We ran r²SCAN on the (130) facet of Nb$_3$Ni$_3$Ga$_2$ intermetallic [No. 63] (NM calculation) and found that its surface energy is 2.06 J/m2.